Simulation summary

V₂CaCs₂O₇ (I4/mmm) by DFT (r2SCAN) => calculated k-mesh bandgap (can be wider than the actual bandgap, values under 0.1 eV given as 0) 0.27 eV